DFT results

A S substitutional on C (SC) (site 1 of 2) in Si<sub>6</sub>C [R3m] (1/8 substitution) was studied in r2SCAN meta-GGA, where its a-axis lattice constant equals 3.685 angstrom, its c lattice constant equals 63.17 angstrom, its average distance from the dopant site to its 4 nearest neighbors equals 2.662 angstrom and its lattice volume change on a per-atom basis equals 2.129 %.
Within DFT (PBEsol), Cd<sub>4</sub>FeOSe<sub>4</sub> [I-4] is found to have a density of states within about 0.4 eV of the Fermi energy of 0.313 states/eV per atom, a degree of spin polarisation around E<sub>F</sub> of -93.96 % and a maximum local spin moment of 3.201 μB.
K<sub>2</sub>Ir<sub>2</sub>Te<sub>3</sub>Se [Cm] was studied in MACE-MPA-0 (machine-learned potential), where its speed of sound (shear waves, polycrystal) equals 1.822 km/s and its Debye temperature (elastic) equals 201.1 K.
Within OFR2, a (110)-oriented surface of Ti<sub>2</sub>GaGe<sub>3</sub> [Amm2] (7.7 Å thick film) is found to have a vacuum work function of 4.26 eV.
Within r2SCAN meta-GGA, a Ge substitutional on C (GeC) (site 2 of 2) in Mo<sub>2</sub>C [P-31m] (1/9 substitution) is found to have an a-axis lattice constant of 5.296 angstrom, a c lattice constant of 4.814 angstrom, an average distance from the dopant site to its 6 nearest neighbors of 2.398 angstrom and a lattice volume change on a per-atom basis of 4.454 %.
A (11-20)-oriented surface of Zr<sub>2</sub>Nb<sub>2</sub>CN<sub>3</sub> [R3m] (6.4 Å thick film) was studied in r²SCAN+D3(BJ)-ATM, where its computed bandgap energy equals 0.00 eV.
Sr<sub>2</sub>Ni<sub>4</sub>Mg<sub>3</sub>Zn<sub>3</sub> [Cmmm] was studied in DFT (PBEsol), where its enthalpy of formation equals -0.11 eV per atom.
Within DFT (PBEsol), a neutral missing As atom (VAs) (site 6 of 7) in Ga<sub>3</sub>Al<sub>4</sub>As<sub>7</sub> [Cm] (28-site supercell) (remark: doubtful) is found to have a net spin magnetic moment per cell of 0.481 μB and a maximum local spin moment of 0.069 μB.